Calculated properties

Task: estimate the EAM (force field) result for MoPt7 in P-6m2.
Answer: elastic modulus C44 35.46 GPa, isotropic Poisson ratio (VRH) 0.400, polycrystalline longitudinal elastic wave velocity vl 4.028 km s⁻¹, transverse sound velocity vt of the polycrystalline aggregate 1.647 km s⁻¹ and θD from elastic constants 223.6 K

Q: What does AM05 give for tetragonal PdIn₂F₅ in P4/mmm (biaxial ε∥ = +2%, (001) plane)?
A: The electronic density of states near the Fermi level (within about 0.2 eV) is 0.067 states/eV per atom.

Q: What does HSE06+D3 give for SeS in P1 (+3% biaxial strain in the (001) plane, other dimensions held)?
A: The computed smallest direct gap is 3.150 eV, the E(ε) − E(0) is 1.605 meV atom⁻¹ and the ⟨σ∥⟩ (tension positive) is 0.316 GPa.

Task: estimate the DFT (LDA) result for rhombohedral LiH₃N₃C₃S₃Cl in R3m.
Answer: E_form -0.37 eV atom⁻¹